Al2VO3(OH)3 (Pmn21)
functional: r2SCAN+U+rVV10
formation enthalpy: -2.36 eV per atom

monoclinic Hf2O10Sn3 (C2/m)
functional: r2SCAN meta-GGA
atomic volume: 12.2 A^3/atom

trigonal Br4GeS2Y4 (P-3m1)
functional: r2SCAN meta-GGA
atomic volume: 29.6 A^3/atom

Na3Au2O4F (C2/m)
functional: r2SCAN meta-GGA
formation enthalpy: -1.29 eV per atom

cubic Cl6K2Ni (Fm-3m), face: (1 1 1)
functional: a search for surface states (r2SCAN+rVV10)
theoretical energy range of the band gap covered by surface states: 0.00 eV
theoretical band gap narrowing due to occupied surface states: 0.00 eV
theoretical extension of empty surface states into the gap from the conduction band edge: 0.00 eV

LaTiAsO (P4/nmm)
functional: r2SCAN meta-GGA
formation enthalpy: -2.26 eV per atom

OsBeB3 (R3m)
functional: DFT (PBE)
theoretical band gap: 0.00 eV

cubic AlF6LiRb2 (Fm-3m)
functional: HSE06 hybrid DFT
theoretical direct gap Eg^dir: 9.74 eV
crystal density: 3.92 g cm⁻³
signed distance to the hull of all other phases (positive above): 25 meV/atom

fluorite-type In2Pt
functional: r2SCAN meta-GGA
formation enthalpy: -0.61 eV per atom

tetragonal CaKMn2O5 (P4/mmm)
functional: r2SCAN meta-GGA
formation enthalpy: -2.29 eV per atom

orthorhombic AgBiPbTe3 (Imm2)
functional: r2SCAN+rVV10
formation enthalpy: -0.25 eV per atom

tetragonal Sr2MnO4F2·H2O (P-421m)
functional: r2SCAN+U
remark: the magnetic order is undecided
maximum local magnetic moment: 0.84 Bohr magnetons
μ0M: 0.00 T
energetic preference for ferromagnetism over the lowest-lying alternative ordering: 0.0 meV per magnetic atom